Computed values

- amorphous In-Ga-Zn oxide (In:Ga:Zn = 3:2:1), O atom (bonded to 2 In and 2 Zn; 2.53 Å from the defect) at an O vacancy holding one H (charge -1; as H on metal; the missing O was bonded to 1 In, 1 Ga and 2 Zn; nearest metals Ga at 1.8 Å, Zn at 1.8 Å, In at 2.4 Å, Zn at 2.4 Å and Ga at 2.6 Å): LAK on r2SCAN geometries (remark: such values missed their lab check; a learned potential made the glass; it may ionize in a larger cell; metals trap two of the electrons, and in HSE06 such forms are almost never as stable as charge +1) ¹⁷O QCC (C_Q) 2.10 MHz
- indium zinc oxide (amorphous, 2 In per 1 Zn), O atom (bonded to 2 In and 2 Zn; 2.70 Å from the defect) at an O vacancy holding one H (charge +1; as H on metal; the missing O was bonded to 2 In and 2 Zn; nearest metals Zn at 2.2 Å, Zn at 2.3 Å, In at 2.3 Å, In at 2.6 Å and In at 3.0 Å): DFT (r2SCAN) (remark: such values missed their lab check; a learned potential made the glass) ¹⁷O QCC (C_Q) -2.90 MHz, ηQ 0.08
- amorphous In-Ga-Zn-O (In:Ga:Zn = 1:3:6), O atom (bonded to 1 In and 2 Zn; 3.76 Å from the defect) at an O vacancy holding one H (charge +1; as H on metal; the missing O was bonded to 4 Zn; nearest metals Zn at 2.0 Å, Zn at 2.0 Å, Zn at 2.9 Å, Zn at 2.9 Å and Zn at 3.3 Å): HSE06 on r2SCAN geometries (remark: such values missed their lab check; a learned potential made the glass) ¹⁷O QCC (C_Q) 5.31 MHz
- indium gallium oxide (amorphous, 1 In per 2 Ga), O atom (of a hydroxyl; neighbours Ga at 1.90 Å (which has 4 O), Ga at 2.15 Å (6 O), In at 2.59 Å (5 O); H at 0.986 Å; 0.99 Å from the defect) at interstitial H (charge +1; as a hydroxyl; nearest metals Ga at 2.3 Å, Ga at 2.7 Å, In at 2.7 Å, Ga at 2.8 Å and Ga at 2.9 Å): HSE06 on r2SCAN geometries (remark: such values missed their lab check; a learned potential made the glass; includes a lasting rearrangement of the glass) ¹⁷O QCC (C_Q) 5.92 MHz, ηQ 0.64
- indium zinc oxide (amorphous, 1 In per 1 Zn), O atom (bonded to 2 In and 2 Zn at 1.99 to 2.20 Å), defect-free, quenched sample 5: r2SCAN with semicore states (remark: such values missed their lab check; a learned potential made the glass) ¹⁷O QCC (C_Q) -3.28 MHz
- amorphous In-Ga-Zn-O (In:Ga:Zn = 1:1:4), O atom (bonded to 1 In, 1 Ga and 2 Zn; 3.47 Å from the defect) at an O vacancy (charge +2; the missing O was bonded to 1 Ga and 2 Zn; nearest metals Zn at 2.1 Å, Zn at 2.3 Å, Ga at 2.9 Å, Zn at 3.1 Å and Zn at 3.2 Å): DFT (r2SCAN) (remark: such values missed their lab check; a learned potential made the glass) ¹⁷O QCC (C_Q) -1.66 MHz, ηQ 0.89
- amorphous In-Ga-Zn-O (In:Ga:Zn = 1:2:1), O atom (bonded to 2 In and 1 Zn; 3.02 Å from the defect) at an O vacancy holding one H (charge -1; as H on metal; the missing O was bonded to 1 In and 2 Ga; nearest metals Ga at 1.9 Å, In at 2.0 Å, Ga at 2.5 Å, Zn at 2.7 Å and In at 3.1 Å): HSE06 on r2SCAN geometries (remark: such values missed their lab check; a learned potential made the glass; metals trap two of the electrons, and in HSE06 such forms are almost never as stable as charge +1; includes a lasting rearrangement of the glass) ¹⁷O QCC (C_Q) 6.23 MHz
- amorphous In-Ga-Zn-O (In:Ga:Zn = 4:1:1), O atom (bonded to 4 In at 2.07 to 2.36 Å), defect-free, quenched sample 5: LAK on r2SCAN geometries (remark: such values missed their lab check; a learned potential made the glass) ¹⁷O QCC (C_Q) 2.76 MHz
- gallium zinc oxide (amorphous, 1 Ga per 1 Zn), O atom (bonded to 1 Ga and 2 Zn; 3.56 Å from the defect) at interstitial H (charge -1; as a hydroxyl; nearest metals Ga at 2.3 Å, Zn at 2.4 Å, Zn at 2.6 Å, Zn at 2.7 Å and Zn at 2.9 Å): HSE06 on r2SCAN geometries (remark: such values missed their lab check; a learned potential made the glass; metals trap two of the electrons) ¹⁷O QCC (C_Q) 3.64 MHz
- gallium zinc oxide (amorphous, 2 Ga per 1 Zn), O atom (of a hydroxyl; neighbours Ga at 1.84 Å (which has 4 O), Zn at 2.00 Å (4 O); H at 0.973 Å; 0.97 Å from the defect) at interstitial H (charge +1; as a hydroxyl; nearest metals Ga at 2.5 Å, Zn at 2.6 Å, Ga at 3.2 Å, Zn at 3.3 Å and Ga at 3.3 Å): LAK on r2SCAN geometries (remark: such values missed their lab check; a learned potential made the glass; includes a lasting rearrangement of the glass; the sign means little, as η is near 1) ¹⁷O QCC (C_Q) 7.02 MHz, ηQ 0.94
- gallium zinc oxide (amorphous, 5 Ga per 1 Zn), O atom (bonded to 3 Ga; 3.60 Å from the defect) at an O vacancy holding one H (charge +1; as H on metal; the missing O was bonded to 2 Ga and 1 Zn; nearest metals Ga at 1.8 Å, Ga at 2.2 Å, Zn at 2.4 Å, Ga at 2.9 Å and Ga at 3.1 Å): DFT (r2SCAN) (remark: such values missed their lab check; a learned potential made the glass) ¹⁷O QCC (C_Q) 5.83 MHz, ηQ 0.67
- indium zinc oxide (amorphous, 5 In per 1 Zn), O atom (bonded to 3 In and 1 Zn; to 2 In and 1 Zn without the defect; 3.47 Å from the defect) at an O vacancy (charge 0; the missing O was bonded to 3 In; nearest metals In at 1.5 Å, In at 1.9 Å, In at 2.7 Å, In at 2.8 Å and Zn at 2.9 Å): HSE06 on r2SCAN geometries (remark: such values missed their lab check; a learned potential made the glass) ¹⁷O QCC (C_Q) 2.85 MHz
- indium gallium oxide (amorphous, 1 In per 1 Ga), O atom (bonded to 1 In and 2 Ga; 3.96 Å from the defect) at an O vacancy (charge +2; the missing O was bonded to 3 In; nearest metals In at 2.7 Å, In at 2.7 Å, Ga at 2.8 Å, In at 2.9 Å and In at 3.2 Å): LAK on r2SCAN geometries (remark: such values missed their lab check; a learned potential made the glass) ¹⁷O QCC (C_Q) 5.52 MHz
- amorphous In-Ga-Zn-O (In:Ga:Zn = 2:1:3), O atom (bonded to 1 In, 1 Ga and 1 Zn at 1.81 to 2.16 Å), defect-free, quenched sample 5: r2SCAN with semicore states (remark: such values missed their lab check; a learned potential made the glass) ¹⁷O QCC (C_Q) 4.13 MHz
- amorphous Ga2O3, O atom (bonded to 3 Ga at 1.84 to 2.04 Å) (the lower in coupling of 2 such), defect-free, quenched sample 7: LAK on r2SCAN geometries (remark: such values missed their lab check; a learned potential made the glass) ¹⁷O QCC (C_Q) 4.45 MHz
- amorphous In-Ga-Zn-O (In:Ga:Zn = 10:1:1), O atom (bonded to 2 In, 1 Ga and 1 Zn; 3.61 Å from the defect) at interstitial H (charge -1; as H on metal; nearest metals Ga at 1.6 Å, In at 2.9 Å, In at 3.1 Å, Zn at 3.2 Å and In at 3.3 Å): DFT (r2SCAN) (remark: such values missed their lab check; a learned potential made the glass; the structure isn't a minimum in HSE06; usually not the lowest form at this charge) ¹⁷O QCC (C_Q) 1.40 MHz, ηQ 0.75